DFT-LDA run on GeSnO₂Br₂ (No. 99) finished: ΔE_f = -1.27 eV/atom
OFR2 run on In₂BNAs₂ (No. 44) (remark: doubtful: it includes the strain energy of another functional's geometry) finished: ΔE_f = 0.00 eV/atom
optB88-vdW run on Pb₃ZnS₄ (No. 123) (remark: doubtful: it includes the strain energy of another functional's geometry) finished: ΔE_f = -0.63 eV/atom
SOGGA run on Sn₂Pb₁₁Si (No. 160) (remark: doubtful: it includes the strain energy of another functional's geometry) finished: ΔE_f = 0.37 eV/atom
MS-PBEl run on BaEuCu₂Se₂F₂ (No. 99) (remark: doubtful: it includes the strain energy of another functional's geometry) finished: ΔE_f = -1.94 eV/atom
r2SCAN meta-GGA run on RuWO4 (Cmmm) finished: ΔE_f = -1.70 eV/atom
SevenNet-l3i5 (machine-learned potential) run on Ca₈Pd₅AuZn₂ (No. 42), Fmm2 order with 33% unlike pairs finished: ΔE_f = -0.64 eV/atom
DFT (PBEsol) run on Sr₂IrAl₂ (No. 12) finished: ΔE_f = -0.37 eV/atom